Calculated properties

| crystal | symmetry | case | method | result | experimental value |
|---|---|---|---|---|---|
| Ag | - | - | BLYP | density of states within about 0.2 eV of the Fermi level 0.284 states/eV per atom; mean Fermi velocity 13.90 10⁵ m/s; shear modulus (Hill average) 17.23 GPa; Young's modulus (Hill average) 47.68 GPa; elastic constant C11 81.47 GPa; elastic constant C12 61.70 GPa | shear modulus = 29 GPa (fcc), Young's modulus = 75.8 GPa (fcc), C11 = 124 GPa (single crystal, 300 K), C12 = 90 GPa (fcc, single crystal) |
| YRu2Si2 | I4/mmm | - | DFT-LDA | density of states within about 0.2 eV of the Fermi level 0.504 states/eV per atom | - |
| Ru-Ni compound RuNi | R-3m | - | rSCAN | density of states within about 0.2 eV of the Fermi level 1.194 states/eV per atom; mean Fermi velocity 4.058 10⁵ m/s | - |
| bcc K | - | +2% [110] uniaxial strain, lateral dimensions fixed | PBE+D4 | density of states within about 0.2 eV of the Fermi level 0.740 states/eV per atom; mean Fermi velocity 8.346 10⁵ m/s; energy relative to the unstrained cell 0.433 meV/atom; uniaxial stress, positive in tension 0.123 GPa | - |
| yttrium ruthenium germanide (YRu2Ge2) | I4/mmm | - | r²SCAN | density of states within about 0.2 eV of the Fermi level 0.478 states/eV per atom | - |
| zirconium hafnium carbide (ZrHf2C3) | P-3m1 | in the ZrTa2C3 lattice | r²SCAN | density of states within about 0.2 eV of the Fermi level 0.121 states/eV per atom | - |
| B2 AuZn | - | - | GGA-PBE | density of states within about 0.2 eV of the Fermi level 0.236 states/eV per atom; mean Fermi velocity 15.44 10⁵ m/s; Drude plasma energy (mean over directions) 9.449 eV; resistivity times mean free path, ρλ (mean over directions) 8.415 10⁻¹⁶ Ω m² | - |
| hcp Y | P6_3/mmc | - | RPBE | density of states within about 0.2 eV of the Fermi level 2.006 states/eV per atom; mean Fermi velocity 2.687 10⁵ m/s; Drude plasma energy (mean over directions) 3.799 eV; Drude plasma energy (in the basal plane) 3.170 eV; Drude plasma energy (along c) 4.817 eV; resistivity times mean free path, ρλ (mean over directions) 10.78 10⁻¹⁶ Ω m² | - |